Calculated properties

Compound  Symmetry  System  Theory  Remark  E_vac − E_VBM [eV]
tetragonal Al2In3Sb5  I-4m2  (100) surface, 4.5 Å film  DFT-LDA  -  5.00
rhombohedral Al2Ga3P2Sb3  R3m  (11-20) surface, 8.3 Å film  DFT-LDA  -  5.06
monoclinic Ag3RbTe2  C2/m  (110) surface, 13.0 Å film  TM  -  4.00
In4Te3S  -  2D sheet  r2SCAN meta-GGA  doubtful  5.89